1. CoGaGe (space group Pnma): r2SCAN D(E) averaged from about 0.4 eV below to about 0.4 eV above EF 0.561 states/eV per atom
2. FePb (space group P6/mmm), spins up-up-down: PBEsol magnetic moment 0.29 μ_B/atom
3. TiCu2Al (space group P63/mmc), +0.75% biaxial strain in the (0001) plane: revTPSS D(E) averaged from about 0.2 eV below to about 0.2 eV above EF 0.423 states/eV per atom
4. Nb3MoN4 (space group P-6m2), +0.5% biaxial strain in the (0001) plane: CHGNet 0.3.0 (machine-learned potential) strain energy 0.359 meV atom⁻¹, average in-plane stress (σxx + σyy)/2 (tensile > 0) 0.999 GPa
5. Pt8SeS7 (space group P1): HSE06 distance from sulfur to the furthest atom in its first coordination sphere 2.369 angstrom
6. RuAl2 (space group I4/mmm), biaxially strained by +1.5% in the (100) plane, cell otherwise fixed: SCAN strain energy 7.544 meV atom⁻¹, average in-plane stress (σxx + σyy)/2 (tensile > 0) 6.077 GPa
7. PbGeSi (space group P-3m1): r2SCAN V/N 26.7 A^3/atom
8. LaAg2BiO2Se2 (space group P4mm): r2SCAN a-axis lattice constant 4.066 angstrom, unit-cell edge length c 9.489 angstrom, density ρ 7.977 g/cc, mean distance to the closest neighbouring atom 2.555 angstrom
9. YB6 (space group Pm-3m), +2% biaxial strain in the (110) plane: LAK D(E) averaged from about 0.2 eV below to about 0.2 eV above EF 0.121 states/eV per atom, strain energy 7.503 meV atom⁻¹, average in-plane stress (σxx + σyy)/2 (tensile > 0) 6.012 GPa
10. TiMo2NiSi4 (space group Pm): SevenNet-l3i5 (machine-learned potential) V/N 14.0 A^3/atom
11. Mo2CrN (space group P63/mmc): SevenNet-0 (machine-learned potential) V/N 12.2 A^3/atom
12. Pd3Ni5 (space group P4/mmm): PBEsol magnetic moment 0.55 μ_B/atom
13. Ti3Rh6SnPb2 (space group Immm), on the lattice of Ti3Rh6SnGe2: PBEsol D(E) averaged from about 0.4 eV below to about 0.4 eV above EF 0.528 states/eV per atom
14. MnCd2 (space group P4/mmm): PET-OMat-S (machine-learned potential) (remark: not the ground state) C44 29.33 GPa, Poisson's ratio (Hill) 0.283, aggregate compressional wave velocity VP 3.318 km/s, isotropic aggregate VS 1.825 km/s, ΘD (elastic) 214.9 K
15. TiRh (space group P4/mmm): PBEsol D(E) averaged from about 0.2 eV below to about 0.2 eV above EF 1.239 states/eV per atom, average vF 3.503 10⁵ m/s
16. L12 CoNi3 (space group Pm-3m): PET-OMat-S (machine-learned potential) (remark: doubtful: the cell is unstable against strain in DFT) aggregate compressional wave velocity VP 5.908 km/s, isotropic aggregate VS 3.235 km/s, ΘD (elastic) 485.9 K